Simulation summary

Formula, Space group, Method, Formation energy [eV per atom]
MgSSeZn, No. 25, PET-OMat-S (machine-learned potential), -1.03